Calculated properties

Calculations on the band of the Si-H stretch of SiH2 bonded to two Si (the lower in wavenumber of 2 such; one mode per cell) at the reacting site before the step Cl* + H* → HCl(g) (with both atoms from the first of two neighbouring top atoms that aren't dimerised (SiH-Cl and SiH-H); each site atom also has an outer H) on Si(001)-2×1 with all other surface sites capped by H (2.4 nm² per periodic cell) with DFT (PBEsol) yield a harm. freq. of 2084 cm^-1.